Computed values

DFT-HSE06 run on SrCaYAgSe4 [P2/m] finished: calculated bandgap = 1.80 eV
SCAN0 run on K2InGaS4 [I-4] finished: calculated bandgap = 4.20 eV